DFT results

- surface reaction SiH3Cl(ads) → SiH3(ads) + Cl(ads) on Co/Si-terminated CoSi(100) initially covered with CH2CHCH2 at 3.4 per nm², 1.17 nm² cell: r2SCAN+rVV10//rev-vdW-DF2 (remark: the same calculation in rev-vdW-DF2 missed its lab check on clean surfaces' barriers; the layer rearranges into a higher form than its reference, and a lower one may exist; it may split as it lands; the slab's lower magnetic state isn't used) activation barrier from the adsorbed reactant 0.77 eV
- atomic Cl adsorbed on Al/Ni-terminated NiAl(110) precovered with 5.3 C2H5 per nm², 0.94 nm² cell: rev-vdW-DF2 (remark: the layer rearranges into a lower form than its reference) shortest bond from adsorbate Cl to surface Al 2.38 Å, shortest bond from adsorbate Cl to surface Ni 2.42 Å
- Mo(110) with no preadsorbed species, band of the N-C stretch of CH3 bonded to N (mixed with the N-C stretch of CH2 bonded to two Mo and N; one mode per cell) at the reacting site after the step NMe2* → MeN=CH2* + H* (earlier: NMe2 is adsorbed alone), 1.1 nm² cell: DFT (PBEsol) (remark: such values missed their lab check in r2SCAN+rVV10; the product may have lower forms) harmonic wavenumber 1149 cm-1
- hydroxylated (-111) surface of monoclinic HfO2 with 2.3 terminal and 2.3 bridging OH groups per nm², surface Hf atom (bonded to 6 O, and to N of the adsorbate; 1.6 Å below the adsorbate-free surface's top heavy atom) beside the adsorbed product of the step O-Ta(NMe2)4* + H2O → O-Ta(NMe2)3(OH)* + HNMe2 (earlier: Ta(NMe2)5 binds at O-H and loses NMe2 as HNMe2), coverage 0.76 per nm²: r2SCAN ΔSCF on r2SCAN+rVV10 geometries (remark: its lab check passed, but had no case like this; its calibration, in a metal, may not carry over; the product may have lower forms; less sure for a transition metal in a compound) core-level Hf 4f7/2 binding energy (from the vacuum level of the adsorbate-free surface, calibrated to one measured line) 21.23 eV
- wurtzite gallium nitride, oxygen replacing nitrogen complexed with a gallium vacancy, net spin 2 μB at charge 0 and 1 μB at charge -1: DD-r2SCAN (remark: the spin is unsure; such values missed their lab check) vertical emission energy if radiative (electron capture at charge 0) 1.32 eV, vertical photoionization energy (electron release from charge -1) 2.53 eV, vertical emission energy if radiative (hole capture at charge -1) 1.16 eV, vertical photoionization energy (hole release from charge 0) 2.37 eV
- amorphous InGaZnO_x (In/Ga/Zn molar ratio 1/1/2), Zn atom (neighbours O at 1.90, 2.01 and 2.07 Å; H at 1.68 Å; nearest metal Zn at 2.63 Å; 1.68 Å from the defect) at interstitial H (charge -1; as H on metal; nearest metals Zn at 1.7 Å, Zn at 1.8 Å, Zn at 2.8 Å, Zn at 3.0 Å and In at 3.0 Å): r2SCAN meta-GGA (remark: such values missed their lab check; a learned potential made the glass; usually not the lowest form at this charge; the sign means little, as η is near 1) quadrupole coupling C_Q of ⁶⁷Zn 24.6 MHz, field-gradient asymmetry η 0.98
- reaction EtCpH* → (EtCp)* + H* on Al/Ru-terminated RuAl(110), EtCpH: 1-ethylcyclopentadiene: optB88-vdW//rev-vdW-DF2 (remark: not checked against measurements) reaction energy (each species adsorbed separately) -0.29 eV
- Ge(100)-(2×1) with the dangling bond of every dimer atom saturated by one H, Ga atom (in C2H6Ga; bonded to 2 C, and to Ge of the surface) of the adsorbed product of the step Ge-H* + GaMe3 → Ge-GaMe2* + CH4, coverage 0.78 per nm²: r2SCAN+rVV10 (remark: the product may have lower forms) bond length Ga-C 1.96 Å, bond length Ga-Ge (to the surface) 2.45 Å, height above the adsorbate-free surface's top heavy atom 2.0 Å